First-principles data

We ran r2SCAN meta-GGA on Co2Se3 (cobalt sesquiselenide) (P2_1/m) and found that its mean distance from the Co site to its 6 nearest neighbours is 2.395 Å.

When CoCaSr2S6 (P2_1/c) is calculated with r2SCAN meta-GGA, the mean distance from the Co site to its 6 nearest neighbours is 2.335 Å.

We ran DFT (PBEsol) on Al4Pt2Co (C2/m) and found that its mean distance from the Co site to its 6 nearest neighbours is 2.423 Å.